First-principles data

* porous organosilicate glass (SiCOH) with a CH3:Si ratio of 2:3 (Si27C18O45H54 model), reaction Si-CH3 + NH3 → Si-NH2 + CH4 of one molecule with one Si-CH3 bond, attack at the Si of one SiO3C1 unit, 1.84 Å bond taken as typical, leaving C attached to 3 H and 1 Si at 111°, 111° and 112° to this bond: r2SCAN+rVV10 (remark: the glass is a bond-switching model) zero-point correction to the energy of the molecule beside the bond before it reacts (relative to the free gas and the empty glass) 0.04 eV, zero-point correction to the transition-state energy (relative to the free gas and the empty glass) -0.05 eV, zero-point correction to the reaction energy (from the free gas and the empty glass, with the by-product removed to the gas) 0.00 eV